SCAN gives a 2D sheet of In4Ga2SeS5 (remark: doubtful: it includes the strain energy of another functional's geometry) a mixing enthalpy ΔH_mix with respect to In2GaSe3 and In2GaS3 in the same 2D structure of -0.513 meV/atom.